DFT results

crystal & symmetry & system & functional & remark & surface formation energy [J/m^2] & lab value \\
\hline
hexagonal Ti3Sn & - & (0001) facet, 9.4 Å thick layer & PBE & doubtful: it includes the strain energy of another functional's geometry & 1.51 & - \\
orthorhombic ordered W0.5Mo0.5Si2 & Cmme & (110) facet, 3.9 Å thick layer & PBEsol & - & 2.81 & - \\
arsenopyrite iron sulfarsenide & - & (001) facet, 10.5 Å thick layer & rVV10 & doubtful: it includes the strain energy of another functional's geometry & 1.33 & - \\
tetragonal BaCuNiAs2 & I-4m2 & (100) facet, 8.4 Å thick layer & PBE & - & 0.62 & - \\
CrB-type calcium monosilicide & - & (001) facet, 11.7 Å thick layer & PBE & - & 0.76 & - \\
tetrataenite (NiFe) & - & (110) facet, 8.9 Å thick layer & PBE & - & 2.33 & - \\
rhombohedral aluminium oxide (Al2O3) & R3m & (11-20) facet, 9.1 Å thick layer & LDA & doubtful: it includes the strain energy of another functional's geometry & 1.92 & Al2O3 (phase not stated): mean surface energy 0.905 J/m² (face) \\
cubic Li2Pt3B & P4332 & (001) facet, 10.1 Å thick layer & BLYP & doubtful: it includes the strain energy of another functional's geometry & 1.06 & - \\
monoclinic ordered Hf0.5Ti0.5Si & P21/m & (010) facet, 9.3 Å thick layer & PBEsol & doubtful: it includes the strain energy of another functional's geometry & 2.15 & - \\
tetragonal Si2CGe & I-42d & (110) facet, 3.5 Å thick layer & r2SCAN & - & 1.04 & - \\
AlCu & R-3m & (10-10) surface, 4.0 Å film & EAM (force field) & - & 1.51 & - \\
cubic hafnium orthosilicate (HfSiO4) & F-43m & (110) facet, 11.7 Å thick layer & r2SCAN & doubtful: it includes the strain energy of another functional's geometry & 1.66 & - \\
Sn2STe & R-3m & (11-20) surface, 6.4 Å film & PBEsol & - & 0.51 & - \\
monoclinic ordered Ge0.5Si0.5O2 & P21/c & (010) facet, 8.7 Å thick layer & SevenNet-0 (machine-learned potential) & - & 0.85 & - \\
zinc-blende cadmium(II) sulfide & - & (110) facet, 14.4 Å thick layer & PET-MAD-S 1.6 (machine-learned potential) & - & 0.46 & - \\
rhombohedral elemental bismuth & R-3m & (0001) facet, 11.6 Å thick layer & r²SCAN+D4 & - & 0.27 & Bi (phase not stated): mean surface energy 0.5 J/m² (513 K) \\